{"formula": "Ga2MnWO8", "sg": "Cmmm", "xc": "PBEsol", "net magnetization [Bohr magnetons per atom]": 0.25}
{"formula": "TaNb6Co6", "sg": "R-3m", "xc": "r²SCAN", "remark": "without LO-TO splitting", "top zone-centre optical mode [cm⁻¹]": 306}
{"formula": "Y₃AsS₂(1 0 0) surface", "sg": "Immm", "case": "7.9 Å film", "xc": "r²SCAN", "workfunction [eV]": 2.86}
{"formula": "Sr₁₀Si₁₀O", "sg": "C2/m", "case": "Nᵢ (q = 0), 42-atom cell, from the pure elements", "xc": "r²SCAN+D4+SOC", "remark": "doubtful: it includes the strain energy of another functional's geometry", "energy of formation [eV]": -1.35}
{"formula": "Ag₃NO₃Se", "sg": "R3c", "case": "Ge_N, 1 in 4", "xc": "PBEsol", "computed largest spacing between adjacent energy levels near the Fermi level [eV]": 0.250, "computed HOMO-LUMO gap [eV]": 0.000}
{"formula": "delafossite CuAlO2", "sg": "R-3m", "case": "Ta substituting for Cu, 11.1% Ta", "xc": "HSE06", "computed HOMO-LUMO gap [eV]": 1.083, "net spin magnetic moment per cell [μ_B]": 2, "largest local spin magnetic moment μ_spin [μ_B]": 0.647}
{"formula": "BaCa2PSb", "sg": "P4mm", "xc": "r²SCAN", "bulk modulus [GPa]": 28}
{"formula": "La₂Ni₃AuAs₄", "sg": "P4̄m2", "case": "Ni_La (q = 0), 30-atom cell", "xc": "HSE06", "electronic DOS in a window of about ±0.4 eV centered on the Fermi energy [states/eV per atom]": 0.328}
{"formula": "NiF3", "case": "(11-20) film, about 10 Å thick, with Cl for the outermost F", "xc": "HSE06", "E_vac − E_VBM [eV]": 7.77}
{"formula": "CdZn₂SeTe₂", "sg": "I4̄m2", "xc": "Stillinger-Weber (force field)", "atomic volume [Å3/atom]": 28.1}
{"formula": "Co₃Pt₅(1 1 0) surface", "sg": "P4/mmm", "case": "7.6 Å film", "xc": "HSE06", "computed E_gap [eV]": 0.00}
{"formula": "LaPtI", "sg": "P3̄m1", "case": "isolated sheet, 1 layer", "xc": "r²SCAN+rVV10", "remark": "doubtful: it includes the strain energy of another functional's geometry", "formation energy from the elements [eV/atom]": -1.56}
{"formula": "Sc₃ZnO", "sg": "P6₃/m", "case": "Cᵢ (q = 0), 30-atom cell", "xc": "r²SCAN", "electronic DOS in a window of about ±0.4 eV centered on the Fermi energy [states/eV per atom]": 0.691}
{"formula": "double perovskite Ba₂CdWO₆", "case": "Li_Cd, 1 in 4", "xc": "PBEsol", "remark": "doubtful", "ΔE_sub [eV]": -0.14}
{"formula": "Ti₄Mo(0 0 1) surface", "sg": "P2₁/m", "case": "8.0 Å film", "xc": "HSE06", "workfunction [eV]": 3.26}
{"formula": "RuNi4Al5", "sg": "C2/m", "case": "(100) surface, 11.8 Å film", "xc": "PBEsol", "workfunction [eV]": 4.38}
{"formula": "Nb4WSi3", "sg": "I4/mcm", "xc": "MACE-MPA-0 (machine-learned potential)", "formation energy from the elements [eV/atom]": -0.63}
{"formula": "MgNi₃F₈", "sg": "R3̄m", "case": "isolated sheet, 1 layer", "xc": "r²SCAN+rVV10", "cleaving energy [J/m²]": 0.31}
{"formula": "K₂HSBr(0 1 0) surface", "sg": "P2₁/m", "case": "14.4 Å film", "xc": "PBEsol", "surface formation energy [J/m²]": 0.22}
{"formula": "BaZnO2", "sg": "Pna21", "case": "(100) surface, 15.8 Å film", "xc": "HSE06", "computed direct gap E_g,dir [eV]": 2.999}
{"formula": "FeCN₂ (iron carbodiimide)", "sg": "P6₃/mmc", "xc": "PBEsol+DMFT", "remark": "not the ground state", "long-time d-shell moment in the paramagnet (maximum over sites) [μ_B]": 3.702, "max. d-shell μ_inst [μ_B]": 3.748}
{"formula": "HfNi₂Si₂", "sg": "I4/mmm", "xc": "PBEsol", "electronic DOS in a window of about ±0.2 eV centered on the Fermi energy [states/eV per atom]": 0.521}
{"formula": "Mg2Cd3STe4", "sg": "Imm2", "case": "(100) surface, 4.5 Å film", "xc": "HSE06", "⟨d_NN⟩ [Å]": 2.611, "geometric slab thickness excluding atomic radii [Å]": 3.348, "closest atom–atom distance [Å]": 2.382}
{"formula": "TaAu5", "sg": "C2/m", "xc": "HSE06", "electronic DOS in a window of about ±0.2 eV centered on the Fermi energy [states/eV per atom]": 0.381}